First-principles data

Compound, Space group, System, Functional, Remark, Result
cubic Ba2Sr6Au, Fm-3m, "neutral interstitial Ba, cell size N_atoms = 36", DFT (r2SCAN), -, maximum host-atom displacement Δr_max 1.667 Å
Cu3Au-type VPt3, -, "Y-for-vanadium substitution, 1/8 substitution", DFT (r2SCAN), -, lattice parameter a 3.924 Å; average bond length at the dopant site (12 nearest neighbors) 2.850 Å; ΔV/V (per-atom volumes) 1.944 %
tetragonal Rh2PdZn3, P4/mmm, "neutral H interstitial, cell size N_atoms = 24", DFT (r2SCAN), -, N(E) within ~0.4 eV of EF 0.356 states/eV per atom
hexagonal Sc3IrGa2Al3(10-10) slab, P-62m, 5.7 Å thin film, DFT (r2SCAN), -, mean nearest-neighbor separation 2.614 Å; slab thickness between the outermost nuclei 4.516 Å; minimum interatomic distance 2.563 Å
trigonal ZrPt2S2Te4, P3m1, -, vdW-DF2, -, N(E) within ~0.4 eV of EF 0.392 states/eV per atom
tetragonal Cr3Ru, P4/mmm, -, r2SCAN+rVV10, doubtful, magnetic moment per atom 0.49 μB per atom
tetragonal CsO4Br, I4_1/amd, -, hybrid DFT (HSE06), -, calculated energy gap 5.83 eV
cubic TaPtCuZn(110) slab, F-43m, 13.0 Å thin film, DFT (PBEsol), -, work function Φ 4.72 eV